Computed values

When neutral O<sub>i</sub> in Mo<sub>2</sub>STe<sub>3</sub> (space group P3m1) (periodic cell with 24 atoms) is calculated with rev-vdW-DF2, the max. displacement of host atoms is 0.381 Å.